Computed values

- ilmenite-type LN (space group #148): r2SCAN total (electronic + ionic) dielectric constant 22 [lab value: LiNbO3 (R3c): static permittivity = 28 (single crystal, 298 K, component along modulating field)]
- Sn6MgLi10F36 (space group #149): r²SCAN+rVV10 total (electronic + ionic) dielectric constant 4
- β-BBO (barium borate): HSE06 total (electronic + ionic) dielectric constant 8 [lab value: static permittivity = 6.7 (β, in the basal plane, constant stress)]
- KInC2O6 (space group #148): HSE06 total (electronic + ionic) dielectric constant 7
- Be3Na2O4 (space group #155): r2SCAN total (electronic + ionic) dielectric constant 20
- Pb2Li2Te3 (space group #166): r²SCAN+rVV10 total (electronic + ionic) dielectric constant 51
- BiCaO2Cl (space group #11): r2SCAN total (electronic + ionic) dielectric constant 13
- AgRhS2 (space group Fd-3m): r2SCAN total (electronic + ionic) dielectric constant 33
- BaSrTh2N4 (space group P63/mmc): r²SCAN+rVV10 total (electronic + ionic) dielectric constant 54
- LaPbO2Cl (space group #107): r2SCAN total (electronic + ionic) dielectric constant 17
- BeCaK2F6 (space group #225): r2SCAN total (electronic + ionic) dielectric constant 10
- Rb2PdC4N4 (space group #2): HSE06 total (electronic + ionic) dielectric constant 4
- W7Ba5Rb4O28 (space group #81): r2SCAN total (electronic + ionic) dielectric constant 8
- AlScBi2O6 (space group #146): r2SCAN total (electronic + ionic) dielectric constant 41
- lead chloroiodide (PbICl) (space group #166): r²SCAN+rVV10 total (electronic + ionic) dielectric constant 19
- CsLu(CO3)2 (space group R-3m): HSE06 total (electronic + ionic) dielectric constant 7
- half-Heusler RuZrTe: r2SCAN total (electronic + ionic) dielectric constant 26
- sodium hexafluorobismuthate (NaBiF6) (space group #148): r2SCAN total (electronic + ionic) dielectric constant 4
- CsAuSe3 (space group C2/c): r²SCAN+rVV10 total (electronic + ionic) dielectric constant 9
- magnesium carbodiimide (MgCN2) (space group #194): r2SCAN total (electronic + ionic) dielectric constant 8
- Mg4Na3RbF12 (space group #26): r2SCAN total (electronic + ionic) dielectric constant 9
- VNb3Ba2O12 (space group #1): r2SCAN total (electronic + ionic) dielectric constant 31
- OsRuGe3 (space group #60): r²SCAN+rVV10 total (electronic + ionic) dielectric constant 64
- rubidium dititanate (Rb2Ti2O5) (space group #12): r2SCAN total (electronic + ionic) dielectric constant 11